crystal, symmetry, system, method, remark, result
zinc-blende Ge0.5Si0.5, F-43m, P interstitial defect (P_{i}), DD-RSH-CAM, a lower state may be missing; a charge may not be stable; this method missed its lab check, ε(0/+1) − E_v 0.48 eV; E_c − ε(0/+1) 0.53 eV; ε(-1/0) − E_v 0.59 eV; E_c − ε(-1/0) 0.42 eV
quartz (SiO2), P3221, "Se atom occupying an O lattice site (Se_{O}), in its lowest form at each charge", r2SCAN meta-GGA, not checked against measurements, "ε(0/+1) − E_v 1.30 eV; shift per unit pressure of the (+1/0) defect level measured from the valence band edge, E_T − E_V 63 meV/GPa; d[E_C − ε(+1/0)]/dP 30 meV/GPa"